Simulation summary

Sr$_{2}$MgAl [R3m, No. 160] | HSE06 (remark: without LO-TO splitting) | top zone-centre optical mode: 283 1/cm